DFT results

Pd5B2(310) surface [C2/c] | r2SCAN | surface energy per unit area 1.62 J m-2
Ni4ScSb3O12 [P1], (010) surface | r2SCAN+U+rVV10 (remark: may be polar) | surface energy per unit area 1.22 J m-2
Ta2VB4(112) surface [Immm] | PBEsol | surface energy per unit area 3.12 J m-2
FeCo2(001) surface [P4/mmm] | RPBE | surface energy per unit area 2.16 J m-2
Cu2HgSnTe4(102) surface [I-4] | r2SCAN+rVV10 | surface energy per unit area 0.46 J m-2
Hf8ON2(001) surface [C2/m] | r2SCAN+rVV10 | surface energy per unit area 2.08 J m-2
HfCuGa(0001) surface [P63/mmc] | r2SCAN | surface energy per unit area 1.93 J m-2
La2MoO6(102) surface [I41/acd] | r2SCAN | surface energy per unit area 0.80 J m-2